First-principles data

1. non-crystalline In–Ga–Zn oxide with [In]:[Ga]:[Zn] = 10:1:1, In atom (bonded to 5 O; 3.71 Å from the defect) at interstitial H (charge -1; as H on metal; nearest metals In at 1.8 Å, In at 2.1 Å, Ga at 2.9 Å, In at 3.6 Å and In at 3.7 Å): DFT-r2SCAN (remark: such values missed their lab check, which had only other elements; a learned potential made the glass; usually not the lowest form at this charge) ¹¹⁵In nuclear quadrupole coupling constant (C_Q) -283 MHz, EFG asymmetry parameter η 0.23
2. amorphous InGaZnO₄ (a-InGaZnO₄), In atom (bonded to 6 O at 2.12 to 2.52 Å), non-defective cell, melt-quench realization 6: r2SCAN with semicore states (remark: such values missed their lab check, which had only other elements; a learned potential made the glass) ¹¹⁵In nuclear quadrupole coupling constant (C_Q) -202 MHz